Crystal	Symmetry	Method	Result
KCuZrSe₃	Cmcm, orthorhombic	r2SCAN, of the electrons alone	refractive index 2.958
InI	Cmcm, orthorhombic	r2SCAN, of the electrons alone, at long wavelengths	refractive index 2.864; birefringence 0.185